{"compound": "Fr2Te", "space_group": "Fm-3m", "method": "r2SCAN+rVV10", "K0 [GPa]": 12}